{"formula": "H interstitial in amorphous InGaZnO4 (cooling rate 3 K/ps)", "case": "168-atom sample no. 4, Fermi level at the conduction band minimum, against ½H2", "xc": "DD-PBE0", "remark": "a learned potential made the glass; not checked against measurements", "E_form (q = +1, most stable site) [eV]": -0.53, "formation energy at the most stable site in charge state -1 (hydride only at charge -1) [eV]": 0.52, "most-stable-site formation energy (charge -1, OH plus two adjacent trapped electrons) [eV]": 0.19}